DFT results

PBEsol+DMFT gives tetragonal Ti2CrIr2CuGa2 (#115) (uniaxial strain ∥ [100]: +1%) a largest lasting magnetic moment of any d shell in the paramagnetic regime of 1.462 μ_B, a largest instantaneous d-shell magnetic moment of 2.392 μ_B and a quasiparticle mass renormalization of 2.163.

r2SCAN predicts that rhombohedral Zn4PbTe5 (#166) has a DOS near E_F (about ±0.2 eV) of 0.262 states/eV per atom.